Relaxed structures from a DFT study of an O vacancy near the interface of amorphous Al2O3 on monolayer WSe2

They can include metastable forms and reference structures, such as a clean host or a free molecule. Learned potentials proposed many of the starting structures, and made any amorphous part.

A periodic cell (Al128H16O199Se64W32, charge +2), relaxed in HSE06+D3(BJ):
439
Lattice="13.1978 11.4296 0 -13.1978 11.4296 0 0 0 19.3007" pbc="T T T"
Se 2.232 3.582 1.649
Se -5.999 6.438 1.63
Se 0.574 6.445 1.645
Se 3.888 6.428 1.613
Se 7.199 6.436 1.634
Se -7.66 9.31 1.618
Se -4.352 9.318 1.629
Se -1.064 9.322 1.637
Se 2.233 9.306 1.621
Se 5.541 9.31 1.619
Se 8.845 9.314 1.648
Se -9.308 12.163 1.641
Se -6 12.176 1.643
Se 3.89 12.168 1.635
Se -7.654 15.01 1.648
Se 2.237 15.018 1.644
Se 3.89 17.86 1.619
Se 2.232 20.732 1.642
Se 0.601 0.718 1.685
Se -1.077 3.624 1.718
Se -2.711 6.467 1.68
Se -2.704 12.184 1.667
Se 0.601 12.16 1.662
Se 7.198 12.172 1.655
Se 10.493 12.176 1.719
Se -4.362 15.035 1.677
Se 5.548 15.011 1.653
Se 8.837 15.031 1.685
Se -1.073 15.06 1.712
Se -2.709 17.905 1.698
Se 0.577 17.876 1.659
Se -1.06 20.745 1.665
W 0.596 2.643 3.329
W -4.366 5.509 3.32
W -1.059 5.523 3.336
W 2.241 5.496 3.285
W 5.536 5.495 3.286
W -9.304 8.335 3.268
W 3.888 8.335 3.257
W 7.18 8.346 3.278
W -6.011 8.353 3.268
W -2.71 8.376 3.301
W 0.585 8.355 3.282
W -10.939 11.205 3.308
W -7.655 11.212 3.287
W -4.363 11.213 3.3
W -1.05 11.215 3.307
W 2.252 11.206 3.289
W 5.535 11.213 3.289
W 8.809 11.197 3.325
W 12.168 11.196 3.339
W -9.31 14.065 3.301
W -6.007 14.07 3.314
W -2.718 14.082 3.332
W 0.601 14.075 3.317
W 3.885 14.067 3.3
W 7.191 14.069 3.325
W -4.367 16.934 3.323
W -1.058 16.948 3.344
W 2.245 16.921 3.292
W 5.541 16.928 3.288
W -2.71 19.805 3.327
W 0.59 19.777 3.308
W -2.719 2.676 3.353
Se 3.888 6.446 4.929
Se -6.024 6.47 4.944
Se 7.167 6.456 4.948
Se -7.668 9.295 4.917
Se -4.379 9.298 4.93
Se -1.05 9.313 4.948
Se 2.256 9.282 4.915
Se 5.514 9.291 4.917
Se 0.613 12.162 4.939
Se 3.891 12.161 4.95
Se 10.483 12.16 4.949
Se 3.895 17.871 4.935
Se 2.268 20.71 4.936
Se 0.627 0.736 4.964
Se -1.043 3.619 4.991
Se 2.253 3.606 4.962
Se -2.716 6.487 4.966
Se 0.608 6.459 4.951
Se 8.803 9.28 4.95
Se -9.289 12.162 4.955
Se -6.012 12.158 4.953
Se -2.711 12.162 4.958
Se 7.16 12.159 4.968
Se -7.664 15.027 4.954
Se -4.371 15.028 4.983
Se -1.051 15.026 4.982
Se 2.25 15.028 4.965
Se 5.527 15.03 4.956
Se 8.816 15.048 4.994
Se -2.719 17.901 4.977
Se 0.612 17.871 4.966
Se -1.045 20.722 4.982
H 1.509 8.14 7.118
H 1.745 11.213 7.146
H -11.617 11.209 7.209
H 1.4 19.731 7.213
H -3.692 6.315 7.439
Al 10.518 11.917 7.444
H -3.585 17.68 7.41
H -5.722 8.538 7.742
H 7.474 8.543 7.724
O -3.468 10.326 7.749
O -0.832 12.084 7.689
O -6.202 9.376 7.8
O 7.019 9.396 7.795
O 9.759 10.316 7.781
O 1.51 10.581 7.832
O 12.228 12.068 7.815
O 1.343 2.205 7.901
O -3.752 5.508 7.947
O -11.802 10.563 7.899
O 1.424 13.688 7.921
O 1.397 7.707 7.973
Al -2.549 11.88 8.026
O -3.686 16.908 7.964
O 1.306 19.166 7.992
O -6.348 6.134 8.126
O 4.293 7.574 8.095
O 9.101 12.602 8.124
O 4.221 18.965 8.069
O 6.972 6.236 8.175
O -4.063 12.622 8.241
O -1.512 3.38 8.289
O -1.16 6.138 8.29
O -1.01 9.051 8.326
O -6.565 11.901 8.259
O -8.844 13.451 8.298
O 7.067 14.84 8.283
O -6.045 14.895 8.329
O -1.149 17.496 8.339
Al -7.863 8.96 8.446
Al -5.143 10.931 8.364
Al 8.06 10.909 8.383
O 6.637 11.883 8.363
O 4.297 13.391 8.393
O -1.492 14.734 8.375
Al -0.276 2.254 8.481
O 4.504 4.822 8.48
Al 5.36 9.01 8.487
Al -0.2 13.652 8.463
O 4.376 16.185 8.509
O -1.05 20.524 8.457
O -8.958 10.326 8.566
O 4.236 10.348 8.6
Al -0.166 10.643 8.61
Al -0.27 7.479 8.693
Al -7.744 14.79 8.667
Al 5.375 14.76 8.678
Al -0.367 18.91 8.681
Al -2.247 4.866 8.776
Al -5.266 4.977 8.79
Al -5.194 16.461 8.839
Al -0.228 22.114 8.795
Al 5.447 6.394 8.877
Al -8.133 11.893 8.912
Al -10.523 13.516 8.93
Al -2.235 16.223 8.857
Al 5.35 17.763 8.873
Al 2.801 7.398 9.014
Al -2.588 9.497 9.02
Al 5.056 11.88 8.993
Al 2.735 18.806 8.987
Al 2.628 13.479 9.082
Al -4.866 13.84 9.131
Al 8.262 13.784 9.055
Al 10.599 9.672 9.189
Al -10.717 10.335 9.364
Al 2.472 10.321 9.383
O -3.896 3.729 9.507
O -1.82 11.072 9.639
O -3.821 15.202 9.582
O 2.389 5.914 9.829
O -7.303 8.025 9.794
O 5.965 8.111 9.836
O 2.265 17.33 9.792
O -3.367 8.254 9.873
O -10.402 11.988 9.863
O 0.752 10.133 10.04
O 11.525 11.006 9.961
O 2.723 11.951 10.024
Al 3.708 4.69 10.118
O -4.798 10.51 10.093
O 8.472 10.47 10.117
Al 3.567 16.095 10.149
O -3.203 19.78 10.088
O 2.922 8.712 10.216
O -0.024 13.178 10.228
O 2.877 20.134 10.183
O 0.786 21.62 10.201
O -0.098 1.896 10.278
O 2.571 3.281 10.265
O 0.158 7.453 10.447
O 2.47 14.667 10.42
O 5.31 14.812 10.5
O -7.877 14.893 10.491
O 0.032 18.834 10.481
O -5.602 5.053 10.634
O -2.506 5.533 10.61
O 4.992 5.989 10.632
O -5.439 13.208 10.635
O 7.717 13.165 10.588
O 4.886 17.348 10.623
O -8.048 12.124 10.65
O 5.1 12.061 10.736
O -5.541 16.53 10.679
O -2.508 17.002 10.719
Al 1.081 6.026 11.084
Al -4.606 8.984 11.097
Al -1.237 12.178 11.14
Al 11.812 12.358 11.077
Al 1.011 17.367 11.089
Al -3.951 4.493 11.179
O 0.175 4.48 11.24
Al 8.606 8.982 11.208
Al -2.45 7.277 11.261
Al -3.928 15.925 11.276
O 0.052 15.878 11.266
Al 0.12 20.44 11.318
Al 1.188 2.812 11.399
Al 0.012 9.239 11.377
Al -4.62 11.744 11.421
Al 8.496 11.738 11.428
Al -2.38 18.733 11.372
Al -7.422 7.692 11.471
Al 5.78 7.678 11.492
Al -9.619 12.139 11.542
Al -7.03 13.271 11.549
Al 6.128 13.28 11.496
Al 0.905 14.216 11.516
Al 6.008 16.191 11.544
Al -7.125 16.219 11.577
O -1.694 8.858 11.723
Al 3.525 12.04 11.67
O -2.945 12.391 11.652
O 10.121 12.405 11.693
O -4.073 7.451 11.941
Al 3.006 8.647 12.01
O -6.247 8.931 11.971
Al 3.048 20.187 11.966
O -2.709 3.502 12.058
Al -1.392 4.736 12.087
O 6.965 8.911 12.054
O -3.975 18.958 12.117
O -1.472 20.526 12.053
O -0.568 10.858 12.242
O -11.172 12.758 12.221
O -2.74 14.938 12.187
Al -1.451 16.173 12.207
O -9.59 10.449 12.326
O 3.613 10.362 12.405
O 2.026 17.598 12.436
O 2.084 6.308 12.454
O 1.326 8.897 12.548
O -4.087 10.099 12.47
O -6.102 11.876 12.532
O 7.053 11.888 12.54
O 1.872 12.451 12.539
O 1.366 20.307 12.547
O -6.752 6.371 12.592
O 6.489 6.389 12.649
O -1.471 6.455 12.632
O -8.795 7.839 12.593
O 4.433 7.825 12.642
O 9.073 10.107 12.574
O -0.626 13.303 12.642
O 6.601 14.721 12.605
O -6.543 14.768 12.62
O -0.836 1.365 12.709
O -8.741 13.347 12.75
O -1.431 17.951 12.707
O 4.304 13.336 12.786
O 1.85 3.573 13.04
O 4.555 4.811 13.003
O 4.532 16.209 12.998
O -4.445 5.096 13.064
Al -5.084 6.749 13.099
Al -2.328 10.029 13.056
Al 10.502 13.469 13.116
O 1.793 14.894 13.065
Al -2.597 13.372 13.222
O -4.423 16.571 13.156
Al -5.059 18.207 13.197
Al 10.66 9.776 13.326
Al -5.776 9.672 13.547
Al 0.32 11.956 13.472
O -0.962 4.14 13.729
Al 2.679 5.184 13.674
Al 7.332 9.643 13.668
Al -10.433 13.418 13.743
Al 2.64 16.544 13.694
Al 5.047 6.487 13.801
O -4.446 13.653 13.773
O 8.738 13.657 13.769
Al 7.917 15.211 13.818
Al 5.008 17.91 13.755
Al 2.741 13.407 13.88
Al -7.96 14.666 13.879
Al 5.19 14.654 13.877
Al -5.225 15.218 13.894
O -0.97 15.758 13.867
O -2.371 11.533 14.038
Al -9.239 10.444 14.059
Al 3.96 10.398 14.124
Al -5.661 12.444 14.122
Al 7.5 12.445 14.121
Al -1.365 7.1 14.249
O 11.038 11.23 14.243
Al -0.471 0.688 14.324
Al 0.564 3.63 14.323
O -5.279 8.037 14.291
Al 1.198 9.001 14.282
Al 1.168 20.462 14.274
O 7.907 8.046 14.413
O -2.188 8.711 14.353
Al 0.495 14.998 14.382
Al -1.357 18.441 14.383
O -7.615 9.994 14.542
O 5.606 9.99 14.617
O -2.337 19.952 14.565
O 0.509 10.572 14.697
O 0.422 21.985 14.733
O 0.885 1.935 14.829
O 3.597 6.233 14.808
O 2.899 9.124 14.837
O -10.323 9.178 14.786
O -5.256 10.875 14.758
O 7.974 10.904 14.795
O -9.902 11.941 14.763
O 0.952 13.308 14.85
O 6.563 15.741 14.811
O 3.578 17.659 14.783
O -2.133 2.174 14.859
O 3.668 3.208 14.874
O 0.233 7.667 14.93
O 3.352 11.909 14.852
O -7.027 13.255 14.903
O 6.152 13.254 14.906
O 3.674 14.656 14.93
O -6.636 15.752 14.85
O 1.427 4.985 15.025
O -2.189 13.762 14.982
O 1.426 16.36 15.03
O 0.22 19.131 14.969
Al -1.95 4.016 15.255
O -2.057 5.908 15.374
O -7.316 6.94 15.397
Al -1.973 15.487 15.363
O 5.865 6.96 15.472
O -2.084 17.35 15.565
Al -2.544 12.092 15.72
Al 10.59 12.021 15.821
O -3.693 4.114 15.877
O -3.784 15.598 15.944
Al -5.582 7.639 16.024
Al 7.569 7.632 16.146
Al -2.599 8.964 16.092
O -0.43 3.662 16.223
Al 4.403 6.448 16.332
Al -7.392 10.157 16.311
O 12.357 12.044 16.35
O -0.357 15.049 16.258
Al 4.429 17.883 16.289
Al -2.625 20.331 16.3
Al 5.765 10.176 16.405
O -4.233 12.635 16.378
O 8.99 12.639 16.427
O -3.73 7.695 16.461
O -3.252 10.486 16.515
Al 0.215 10.594 16.52
Al -4.94 10.915 16.507
Al -9.949 11.966 16.541
O -0.94 11.958 16.528
Al 6.644 16.158 16.499
Al 3.599 3.456 16.621
Al -3.478 5.921 16.59
Al -10.12 8.994 16.588
O 9.921 10.467 16.645
Al 8.22 10.909 16.566
Al 3.224 11.984 16.619
Al 0.283 13.288 16.643
Al -6.594 16.119 16.556
Al 0.274 22.028 16.576
Al 0.494 2.03 16.726
Al 0.848 4.848 16.672
Al 3.046 8.987 16.651
Al -7.096 13.193 16.668
Al 6.089 13.228 16.676
Al 3.649 14.949 16.689
Al 0.925 16.273 16.713
Al -3.556 17.328 16.738
O -3.802 19.114 16.688
O -5.356 5.962 16.771
Al 0.217 7.834 16.752
O -5.989 9.215 16.752
O 7.185 9.249 16.823
Al 0.241 19.28 16.793
O -1.019 9.086 16.87
O -9.091 10.423 16.862
O 4.079 10.417 16.95
O 4.884 16.255 16.947
O -5.447 17.389 16.9
O 4.795 4.783 16.955
O 1.364 9.197 16.987
O -6.584 11.578 17.04
O -11.637 11.957 17.049
Al -4.233 14.239 17.023
Al 8.981 14.273 17.024
O -0.997 20.552 16.971
O 1.405 20.636 16.998
O 6.603 11.614 17.068
O 1.525 11.955 17.059
O -8.86 13.31 17.091
O 4.348 13.332 17.134
O 1.916 3.453 17.175
O 7.179 14.562 17.214
O 3.76 7.628 17.342
O -6.052 14.532 17.251
O 3.8 19.078 17.287
O 2.086 15.13 17.36
O 0.436 6.301 17.46
O 0.423 17.735 17.459
O -2.689 5.459 18.087
O -2.941 2.856 18.217
H -1.819 5.833 18.241
O -2.977 14.24 18.233
O -2.74 16.845 18.213
H -1.406 2.357 18.307
H -1.848 17.187 18.305
O -0.415 2.137 18.369
H -2.742 3.815 18.367
O -0.382 13.581 18.399
H -1.373 13.759 18.372
H -2.797 15.19 18.433
H 0.015 14.261 18.952
H -0.061 2.654 19.101

A periodic cell (Al128H16O199Se64W32, charge +1, net moment 1 μB), relaxed in HSE06+D3(BJ):
439
Lattice="13.1978 11.4296 0 -13.1978 11.4296 0 0 0 19.3007" pbc="T T T"
Se 2.344 3.711 1.618
Se -5.88 6.56 1.605
Se 0.687 6.574 1.631
Se 4.004 6.554 1.581
Se 7.318 6.562 1.6
Se -10.854 9.437 1.595
Se -7.544 9.438 1.579
Se -4.235 9.44 1.605
Se -0.953 9.45 1.62
Se 2.344 9.439 1.588
Se 5.655 9.441 1.578
Se 8.965 9.444 1.612
Se -9.197 12.297 1.604
Se -5.885 12.305 1.61
Se -2.591 12.307 1.647
Se 0.712 12.289 1.646
Se 4.003 12.299 1.605
Se 7.315 12.306 1.619
Se -7.54 15.14 1.616
Se 2.347 15.143 1.62
Se 5.66 15.139 1.623
Se 0.69 18.005 1.637
Se 4.005 17.984 1.587
Se -0.952 20.882 1.631
Se 0.708 0.857 1.652
Se -4.245 3.729 1.663
Se -0.962 3.751 1.695
Se -2.595 6.592 1.66
Se 10.606 12.307 1.662
Se -4.246 15.162 1.655
Se -0.958 15.184 1.689
Se -2.592 18.027 1.664
W -9.194 8.469 3.226
W -5.901 8.478 3.238
W 4.002 8.468 3.219
W 7.295 8.477 3.237
W -7.544 11.342 3.248
W -2.606 2.777 3.323
W 0.714 2.773 3.302
W -4.249 5.634 3.3
W -0.952 5.646 3.319
W 2.364 5.619 3.258
W 5.654 5.624 3.254
W -2.596 8.498 3.285
W 0.705 8.493 3.26
W -10.828 11.335 3.266
W -4.254 11.339 3.272
W -0.941 11.341 3.29
W 2.369 11.334 3.263
W 5.652 11.341 3.251
W 8.942 11.338 3.284
W 12.258 11.341 3.303
W -9.199 14.197 3.269
W -5.896 14.197 3.285
W -2.605 14.206 3.311
W 0.714 14.203 3.299
W 3.999 14.197 3.273
W 7.302 14.197 3.294
W 2.366 17.048 3.264
W -4.25 17.064 3.295
W -0.951 17.074 3.321
W 5.655 17.054 3.261
W -2.596 19.929 3.292
W 0.705 19.923 3.269
Se 0.733 0.859 4.93
Se 2.369 3.73 4.939
Se -5.912 6.597 4.919
Se 0.732 6.591 4.915
Se 4.01 6.58 4.895
Se 7.283 6.594 4.915
Se -10.814 9.418 4.896
Se -7.561 9.426 4.878
Se -4.276 9.425 4.903
Se -0.935 9.44 4.931
Se 2.382 9.415 4.89
Se 5.631 9.422 4.875
Se 8.917 9.419 4.908
Se -9.18 12.288 4.917
Se -5.907 12.283 4.922
Se -2.609 12.282 4.938
Se 0.727 12.287 4.922
Se 4.013 12.286 4.919
Se 7.285 12.282 4.93
Se -7.553 15.156 4.923
Se 2.366 15.156 4.942
Se 5.643 15.157 4.93
Se 0.732 18.017 4.92
Se 4.012 18.009 4.901
Se -0.935 20.867 4.942
Se -4.264 3.729 4.964
Se -0.937 3.73 4.967
Se -2.606 6.608 4.955
Se 10.588 12.282 4.953
Se -4.263 15.155 4.955
Se -0.941 15.153 4.962
Se -2.609 18.033 4.955
H 1.388 7.444 7.036
H 1.369 18.843 7.047
H -11.478 11.01 7.088
H 1.713 11.112 7.095
H -3.67 6.243 7.444
H -3.646 17.64 7.395
H 7.43 8.551 7.685
O -0.852 12.031 7.693
O 12.362 12.047 7.694
H -5.764 8.501 7.753
O -6.236 9.345 7.811
O 6.954 9.387 7.792
O -3.49 10.284 7.771
O 9.706 10.295 7.764
O 1.478 10.534 7.825
O 1.399 2.275 7.935
O -11.728 10.515 7.872
O 1.388 13.69 7.926
O -3.76 5.437 7.95
O 1.32 7.589 7.991
Al -2.567 11.839 8.05
Al 10.626 11.876 7.988
O -3.742 16.868 7.952
O 1.302 19.012 8
O 6.879 6.136 8.145
O 4.221 7.515 8.112
O 4.206 18.939 8.114
O -6.344 6.126 8.159
O -4.088 12.578 8.236
O 9.09 12.574 8.223
O -1.561 3.241 8.345
O -6.579 11.869 8.301
O 6.617 11.911 8.346
O -6.109 14.83 8.334
O 7.046 14.825 8.318
O -1.186 17.441 8.344
O -1.183 6.015 8.355
O -1.063 8.978 8.355
Al -5.162 10.886 8.377
Al 8.026 10.906 8.375
O -8.893 13.375 8.39
O 4.268 13.375 8.398
O -1.545 14.677 8.367
O -1.06 20.429 8.392
Al -0.228 2.208 8.461
O 4.411 4.745 8.525
Al -7.888 8.937 8.491
Al 5.31 8.95 8.489
Al -0.234 13.614 8.465
O 4.369 16.172 8.534
O -8.978 10.308 8.631
O 4.221 10.318 8.605
Al -0.196 10.571 8.593
Al -0.202 22.028 8.625
Al -0.338 7.396 8.73
Al -7.804 14.738 8.699
Al 5.354 14.736 8.696
Al -0.361 18.826 8.712
Al -2.296 4.747 8.828
Al -5.273 4.956 8.822
Al -2.287 16.175 8.847
Al -5.253 16.404 8.826
Al 5.373 6.322 8.88
Al 5.348 17.739 8.9
Al 2.73 7.335 9.038
Al -8.132 11.849 8.979
Al 5.04 11.86 8.987
Al 2.722 18.752 9.037
Al -2.629 9.455 9.058
Al 10.565 9.508 9.064
Al -10.562 13.456 9.05
Al 2.596 13.455 9.078
Al -4.912 13.787 9.12
Al 8.22 13.759 9.102
Al -10.743 10.296 9.39
Al 2.444 10.292 9.363
O -3.91 3.693 9.534
O -1.846 11.033 9.648
O 11.35 11.077 9.635
O -3.874 15.16 9.565
O -7.304 8.013 9.83
O 5.931 8.028 9.816
O 2.332 5.858 9.881
O -3.421 8.206 9.895
O 2.299 17.283 9.884
O 0.722 10.091 10.031
O -10.495 11.933 10.014
O 2.69 11.919 10.012
O -3.33 19.703 9.993
O -4.829 10.469 10.109
O 8.355 10.458 10.11
O 0.7 21.562 10.093
Al 3.635 4.629 10.185
O 2.88 8.682 10.202
O -0.056 13.162 10.233
Al 3.597 16.035 10.2
O 2.835 20.099 10.211
O -0.06 1.795 10.254
O 2.505 3.202 10.405
O 2.456 14.621 10.435
O 0.116 7.421 10.472
O -7.913 14.826 10.523
O 5.259 14.808 10.523
O 0.057 18.83 10.487
O 4.936 5.929 10.643
O -5.462 13.164 10.636
O 7.706 13.159 10.647
O -5.615 5.003 10.666
O -2.566 5.478 10.66
O -8.097 12.068 10.72
O 5.071 12.055 10.729
O -5.597 16.472 10.67
O -2.557 16.966 10.694
O 4.905 17.336 10.652
Al 1.01 5.986 11.123
Al -4.659 8.947 11.124
Al 8.499 8.952 11.146
Al -1.259 12.145 11.143
Al 11.908 12.176 11.119
Al 1.002 17.369 11.134
Al -3.981 4.405 11.237
O 0.07 4.454 11.247
Al -2.506 7.234 11.289
Al -3.971 15.893 11.263
O 0.039 15.872 11.276
Al -2.476 18.719 11.343
Al 0.033 20.494 11.325
Al 0.983 2.85 11.426
Al -0.026 9.206 11.376
Al -4.645 11.703 11.441
Al 8.505 11.702 11.443
Al -7.451 7.639 11.5
Al 5.719 7.624 11.48
Al -7.04 13.236 11.54
Al 6.112 13.232 11.543
Al 0.888 14.199 11.512
Al -9.666 12.038 11.65
Al -7.169 16.173 11.586
Al 6.007 16.16 11.58
O -1.737 8.832 11.724
Al 3.494 12.039 11.657
O 10.192 12.307 11.657
O -2.971 12.356 11.652
O -1.643 20.431 11.894
O -4.12 7.431 11.979
Al 2.982 8.678 11.992
O -6.294 8.901 12.013
O 6.871 8.88 12.029
O -4.093 18.908 12.033
Al 3.001 20.099 12.001
O -2.76 3.425 12.137
Al -1.484 4.691 12.148
O -0.583 10.826 12.238
O -2.774 14.912 12.174
Al -1.488 16.156 12.187
O -9.595 10.356 12.383
O 3.583 10.361 12.398
O 1.999 6.195 12.497
O 1.302 8.857 12.539
O -4.126 10.073 12.486
O 8.985 10.066 12.519
O 7.016 11.843 12.549
O -6.139 11.861 12.541
O -11.324 12.441 12.534
O 1.842 12.444 12.53
O 1.986 17.636 12.504
O 1.309 20.3 12.538
O -6.77 6.334 12.635
O 6.425 6.343 12.643
O -8.822 7.78 12.624
O 4.359 7.78 12.617
O -0.664 13.27 12.644
O -6.596 14.713 12.635
O 6.575 14.696 12.634
O -0.746 1.638 12.675
O -1.528 6.436 12.652
O -1.513 17.927 12.681
O -8.889 13.314 12.782
O 4.281 13.311 12.791
O 1.786 3.446 13.042
O 4.504 4.76 13.01
O 4.496 16.184 13.014
O -4.469 5.065 13.104
Al -5.106 6.708 13.145
Al -2.367 9.989 13.068
O 1.772 14.884 13.065
O -4.474 16.54 13.131
Al 10.626 9.881 13.224
Al -2.618 13.346 13.214
Al 10.557 13.294 13.21
Al -5.121 18.176 13.169
Al 0.389 0.568 13.548
Al 0.294 11.93 13.469
Al -5.818 9.62 13.591
Al 7.287 9.627 13.623
Al 2.636 5.107 13.704
Al 2.618 16.528 13.717
O -0.982 4.202 13.786
Al 4.985 6.461 13.795
O -4.475 13.623 13.77
O 8.706 13.596 13.758
O -0.998 15.727 13.845
Al 4.99 17.872 13.795
Al -10.427 13.399 13.862
Al 2.717 13.391 13.881
Al -7.991 14.642 13.9
Al 5.175 14.63 13.901
Al -5.246 15.189 13.899
Al 7.927 15.163 13.871
O -2.396 11.5 14.037
Al -9.253 10.377 14.114
Al 3.922 10.384 14.125
O 10.781 11.414 14.062
Al -5.69 12.417 14.13
Al 7.476 12.408 14.131
Al -1.399 7.059 14.273
O -5.308 8.001 14.333
Al 1.168 8.964 14.275
Al -1.419 18.464 14.335
Al 1.158 20.391 14.275
Al 0.496 3.557 14.37
O 7.865 8.022 14.37
O -2.227 8.676 14.367
Al 0.466 14.979 14.375
O -2.331 20.029 14.468
O -7.632 9.943 14.598
O 5.554 9.952 14.604
O 0.484 10.541 14.689
O 0.454 21.972 14.655
O 0.943 1.863 14.835
O 3.559 6.188 14.821
O -10.338 9.106 14.805
O 2.866 9.1 14.826
O -5.285 10.849 14.769
O 7.896 10.852 14.788
O -9.88 11.886 14.835
O 3.311 11.891 14.85
O 0.921 13.287 14.844
O -6.658 15.722 14.848
O 6.542 15.721 14.836
O 3.559 17.616 14.822
O 3.663 3.2 14.927
O 0.202 7.637 14.927
O -7.064 13.224 14.905
O 6.12 13.227 14.914
O 3.647 14.63 14.94
O 0.178 19.085 14.939
O -2.235 2.268 14.956
O 1.413 4.902 15.028
O -2.221 13.738 14.977
O 1.396 16.333 15.037
Al -1.999 4.017 15.281
Al -2.001 15.473 15.335
O -2.097 5.904 15.431
O -7.354 6.932 15.435
O 5.83 6.941 15.443
O -2.125 17.348 15.513
Al 10.627 12.047 15.732
Al -2.571 12.063 15.716
O -3.784 4.145 15.892
O -3.818 15.582 15.905
Al -5.627 7.617 16.07
Al 7.536 7.621 16.105
Al -2.634 8.933 16.107
O -0.399 3.592 16.209
O -0.395 15.028 16.246
Al -2.667 20.334 16.213
Al 4.388 6.425 16.332
Al 4.4 17.853 16.329
Al -7.432 10.13 16.369
Al 5.751 10.151 16.386
O -4.258 12.61 16.374
O 8.953 12.61 16.395
O -3.776 7.68 16.499
O -3.28 10.461 16.521
Al 0.189 10.564 16.513
Al -4.97 10.89 16.518
Al 8.216 10.903 16.537
O -0.965 11.931 16.519
O 12.246 11.945 16.515
Al 6.624 16.121 16.533
Al 0.186 22.001 16.516
Al -3.535 5.906 16.636
Al -10.17 8.958 16.62
Al 3.022 8.962 16.64
O 9.904 10.455 16.564
Al -9.989 11.943 16.608
Al 3.198 11.957 16.619
Al 0.254 13.264 16.637
Al -6.598 16.103 16.551
O -3.826 19.103 16.599
Al 0.28 1.856 16.659
Al 3.61 3.469 16.689
Al 0.877 4.803 16.697
Al 0.186 7.8 16.749
Al -7.125 13.173 16.675
Al 6.07 13.194 16.685
Al 3.622 14.917 16.7
Al 0.89 16.242 16.713
Al -3.584 17.327 16.692
O -5.419 5.959 16.843
O -6.017 9.201 16.794
O 7.154 9.212 16.816
Al 0.184 19.237 16.764
O -1.046 9.06 16.87
O -9.135 10.382 16.92
O 4.055 10.392 16.935
O -5.464 17.383 16.875
O -1.049 20.497 16.904
O 4.826 4.783 16.976
O 1.338 9.165 16.979
O -11.696 11.922 17.04
Al -4.252 14.223 16.996
Al 8.963 14.233 16.995
O 4.855 16.221 16.974
O 1.34 20.605 16.95
O -6.612 11.562 17.057
O 6.58 11.58 17.07
O 1.496 11.929 17.055
O -8.877 13.29 17.127
O 4.321 13.302 17.14
O -6.063 14.51 17.24
O 7.153 14.525 17.231
O 2.007 3.592 17.311
O 3.738 7.607 17.336
O 3.742 19.039 17.324
O 0.38 6.262 17.444
O 2.049 15.093 17.358
O 0.379 17.703 17.454
O -2.722 5.452 18.125
O -2.976 2.845 18.204
H -1.828 5.79 18.215
O -2.992 14.246 18.202
O -2.772 16.85 18.174
H -1.429 2.347 18.34
H -1.42 13.751 18.346
H -1.88 17.193 18.267
O -0.434 2.155 18.384
H -2.794 3.802 18.371
O -0.428 13.564 18.386
H -2.818 15.199 18.393
H -0.037 14.249 18.938
H -0.046 2.82 18.963
